{"compound": "TaZrTe2S2", "space_group": "#10", "method": "PET-OMat-S (machine-learned potential)", "remark": "doubtful: it includes the strain energy of another functional's geometry", "TaZrS4–TaZrTe4 mixing energy (P2/m endmembers as reference) [meV/atom]": 16.73}